With r²SCAN+rVV10, we obtain for a surface Mo atom (bonded to 10 Mo, and to N of the adsorbate; 0.1 Å above the adsorbate-free surface's top heavy atom) beside the adsorbed product of the step NH3 → NH2* + H* (NH3 dissociates at a bond to H) on uncovered (110) face of molybdenum (surface coverage 0.89 nm⁻²) (remark: the product may have lower forms) a shortest Mo–Mo bond length of 2.70 Å, an upper end of the Mo–Mo bond-length range of 3.18 Å and a length of the Mo-N bond to the adsorbed species of 2.16 Å.